Formula; Symmetry; Functional; Remark; Result
calcite-type gallium orthoborate; -; hybrid DFT (HSE06); without LO-TO splitting; top optical phonon 1271 cm-1
Cs₃Sr₂F₇; I4/mmm, no. 139; PBEsol, at the ground state's structure; -; estimated depth of Ce³⁺'s 5d level below the conduction band 0.30 eV